Q: What does r2SCAN, at 300 K with vibrations give for Ba3GaN3 in P63/m?
A: The mean atomic volume at room temperature (r²SCAN, lattice vibrations included) is 23.19 Å³ per atom.

Q: What does DFT (r2SCAN) give for Ca3Sc2Ge3O12 in Ia-3d?
A: The net spin moment is 0.0 μB per atom.

Q: What does a photodiode's simulation (drift-diffusion, with HSE06's gap and carriers and r2SCAN's spectrum) give for MgInAlSnSb4 in I-4 (wavelength: 850, thickness: 1000, diameter: 20, bias: 1, gap: HSE06, bands: hse06)?
A: The PD bandwidth is 41.91 GHz, the quantum efficiency under 850 nm illumination is 98 %, the bandwidth-efficiency product is 41.00 GHz and the saturation current density J_sat is 4006.0 A/cm².

Q: What does DFT (r2SCAN) give for tetragonal Ag3Zn3In in I4mm?
A: The net spin moment is 0.0 μB per atom.